Calculated properties

| crystal | symmetry | expt. | functional | result |
|---|---|---|---|---|
| BeInGaF4 | Pnma | - | r²SCAN | density 3.88 g/cm³; energy above competing phases 117 meV/atom; cohesive energy 4.28 eV/atom |
| InSe | I-42d | InSe (phase not stated): density 5.55 g/cm³ | r²SCAN | density 5.20 g/cm³; cohesive energy 2.98 eV/atom |